First-principles data

At the DFT-r2SCAN level, Ru3GaGe2 in P6/mmm (P6/mmm order with 30% unlike pairs) (remark: doubtful: a label or description may not fit the structure that was computed) shows an energy relative to the P6/mmm order with 60% unlike pairs of 88.35 meV/atom.